DFT results

Within PBE+D3(BJ), a 2D sheet of Bi3SbTe6 (space group Cm) (2-layer slab) (remark: doubtful) is found to have an electron affinity (EA) of 4.42 eV.
Within HSE06@PBE, the (010) surface of AlGa5As6 (aluminum gallium arsenide) (space group Cm) (6.1-Å-thick slab) is found to have an electron affinity (EA) of 4.55 eV.
Within PBE, a 2D sheet of Al2SeS is found to have an electron affinity (EA) of 3.96 eV.
The (100) surface of GaAlP2 (gallium aluminum phosphide) (space group P-4m2) (13.6-Å-thick slab) was studied in PBEsol, where its electron affinity (EA) equals 4.47 eV.
The (11-20) surface of TlInS2-II (space group R-3m) (5.8 Å film) was studied in WC, where its electron affinity (EA) equals 3.95 eV.
Within PBEsol, the (110) surface of Sc3In2N5 (scandium indium nitride) (space group I4/mmm) (9.2-Å-thick slab) is found to have an electron affinity (EA) of 3.47 eV.
Within r²SCAN, the (010) surface of CdSb (cadmium antimonide) (space group Pbca) (4.1-Å-thick slab) is found to have an electron affinity (EA) of 3.49 eV.
The (11-20) surface of MgGeN2 (space group R-3m) (8.9-Å-thick slab) was studied in PBE, where its electron affinity (EA) equals 3.73 eV.
The (001) surface of NaCl (sodium chloride) (8.4-Å-thick slab) was studied in SCAN, where its electron affinity (EA) equals 1.17 eV. In experiments on NaCl (rock salt, Fm-3m), the electron affinity is 0.5 eV (single crystal, from lowering of Na work function at Na colloids in NaCl, photoconductivity versus photoemission threshold).
Within rev-vdW-DF2, a 2D sheet of Pd2TeSe3 (space group P2_1) (1 monolayer) (remark: doubtful) is found to have an electron affinity (EA) of 4.10 eV.
The (111) surface of PbF2 (lead fluoride) (space group Fm-3m) (3.5-Å-thick slab) was studied in LDA, where its electron affinity (EA) equals 3.71 eV.
Within rev-vdW-DF2, the (11-20) surface of InN (indium nitride) (7.0-Å-thick slab) is found to have an electron affinity (EA) of 5.04 eV. Experimentally, InN (P63mc) has an electron affinity of 5.7 eV.